Calculated properties

When CaHPO4 (monetite, triclinic, P-1) is measured, the density is 2.89 g/cm³ (single crystal, 298 K, calculated from X-ray cell). When CaHPO4 [Cc] is calculated with DFT-PBEsol, the density ρ is 2.99 g/cc.
When AcPd₂Al [R-3m, no. 166] is calculated with DFT (r2SCAN), the density ρ is 8.73 g/cc, the energy above the lowest-energy combination of other phases is -16 meV atom⁻¹, the cohesion energy is 4.73 eV/atom and the DOS(EF) is 0.52 per eV per atom.
We ran r²SCAN+rVV10 on SrCu [R-3m, no. 166] and found that its density ρ is 4.11 g/cc, its energy above the lowest-energy combination of other phases is -26 meV atom⁻¹, its cohesion energy is 3.08 eV/atom and its DOS(EF) is 0.51 per eV per atom.
We ran DFT (r2SCAN) on Ba₂InO₃F [P4/nmm, no. 129] and found that its density ρ is 6.24 g/cc, its energy above the lowest-energy combination of other phases is -20 meV atom⁻¹ and its cohesion energy is 5.08 eV/atom.
We ran r²SCAN+rVV10 on ZnBeS2 [Pna21] and found that its density ρ is 3.45 g/cc, its energy above the lowest-energy combination of other phases is 12 meV atom⁻¹ and its cohesion energy is 4.02 eV/atom.
We ran r²SCAN+rVV10 on EuAl2Ge2 [P-3m1] and found that its density ρ is 5.33 g/cc, its energy above the lowest-energy combination of other phases is -85 meV atom⁻¹, its cohesion energy is 4.12 eV/atom and its DOS(EF) is 0.28 per eV per atom.
We ran DFT (r2SCAN) on AlSbO4 [Cmmm] and found that its density ρ is 5.77 g/cc, its energy above the lowest-energy combination of other phases is 7 meV atom⁻¹ and its cohesion energy is 5.22 eV/atom.
We ran DFT (r2SCAN) on KAg2 [P63/mmc] and found that its density ρ is 5.86 g/cc, its energy above the lowest-energy combination of other phases is 14 meV atom⁻¹, its cohesion energy is 2.18 eV/atom and its DOS(EF) is 0.25 per eV per atom.
When La2OsZn [Fm-3m] is calculated with r²SCAN+rVV10, the density ρ is 9.36 g/cc, the energy above the lowest-energy combination of other phases is 131 meV atom⁻¹, the cohesion energy is 4.79 eV/atom and the DOS(EF) is 0.73 per eV per atom.
We ran r²SCAN+rVV10 on NaBaSb [P4/nmm, no. 129] and found that its density ρ is 4.47 g/cc and its cohesion energy is 3.10 eV/atom.
We ran DFT (r2SCAN) on YAl(BO3)2 [R-3] and found that its density ρ is 3.98 g/cc, its energy above the lowest-energy combination of other phases is 17 meV atom⁻¹ and its cohesion energy is 6.88 eV/atom.
We ran DFT (r2SCAN) on Na₃Al₃(PO₄)₄ [P2₁/c, no. 14] and found that its density ρ is 2.86 g/cc, its energy above the lowest-energy combination of other phases is 12 meV atom⁻¹ and its cohesion energy is 5.54 eV/atom.
When AlHF₂ [Cc, no. 9] is calculated with DFT (r2SCAN), the density ρ is 2.70 g/cc, the energy above the lowest-energy combination of other phases is 34 meV atom⁻¹ and the cohesion energy is 4.49 eV/atom.
When UZrCo₂ [Fm-3m, no. 225] is calculated with DFT (r2SCAN), the density ρ is 10.57 g/cc, the energy above the lowest-energy combination of other phases is 227 meV atom⁻¹, the cohesion energy is 5.15 eV/atom and the DOS(EF) is 1.42 per eV per atom.
We ran DFT (r2SCAN) on BaPtP [P2₁/c, no. 14] and found that its density ρ is 7.98 g/cc, its energy above the lowest-energy combination of other phases is 8 meV atom⁻¹, its cohesion energy is 4.94 eV/atom and its DOS(EF) is 0.04 per eV per atom.
Experimentally, Li4SnS4 (orthorhombic, Pnma) has a density of 2.6 g/cm³ (100 K, X-ray density). When Li₄SnS₄ [I222, no. 23] is calculated with r²SCAN+rVV10, the density ρ is 2.53 g/cc and the cohesion energy is 3.62 eV/atom.
We ran r²SCAN+rVV10 on CsCl-type LiMg and found that its density ρ is 1.29 g/cc, its cohesion energy is 1.77 eV/atom and its DOS(EF) is 0.393 per eV per atom.
In the lab, WP2 (C2/m) shows a density of 9.3 g/cm³ (α). When alpha-WP₂ is calculated with DFT (r2SCAN), the density ρ is 9.26 g/cc, the energy above the lowest-energy combination of other phases is 21 meV atom⁻¹ and the DOS(EF) is 0.25 per eV per atom.
In experiments on KSbF6 (cubic, Ia-3), the density is 3.457 g/cm³. When KSbF₆ [R-3, no. 148] is calculated with DFT (r2SCAN), the density ρ is 3.83 g/cc, the energy above the lowest-energy combination of other phases is -246 meV atom⁻¹ and the cohesion energy is 3.86 eV/atom.
We ran DFT-PBE on K₂Ni₃S₂ [R-3m, no. 166] and found that its density ρ is 3.13 g/cc, its energy above the lowest-energy combination of other phases is 101 meV atom⁻¹, its cohesion energy is 3.68 eV/atom and its DOS(EF) is 0.55 per eV per atom.
When AcAl11GeO17N2 [Cmc21] is calculated with DFT (r2SCAN), the density ρ is 4.94 g/cc and the cohesion energy is 6.31 eV/atom.
We ran DFT (r2SCAN) on RhIn3 [P42/mnm] and found that its density ρ is 8.37 g/cc, its energy above the lowest-energy combination of other phases is -47 meV atom⁻¹, its cohesion energy is 3.55 eV/atom and its DOS(EF) is 0.19 per eV per atom.
We ran r²SCAN+rVV10 on Ca₂CuZn₂P₃ [P6₃/mmc, no. 194] and found that its density ρ is 4.12 g/cc, its energy above the lowest-energy combination of other phases is -1 meV atom⁻¹ and its cohesion energy is 3.73 eV/atom.
When SrLa₂Cu₂O₆ [I4/mmm, no. 139] is calculated with DFT (r2SCAN), the density ρ is 6.66 g/cc, the energy above the lowest-energy combination of other phases is 8 meV atom⁻¹ and the cohesion energy is 5.66 eV/atom.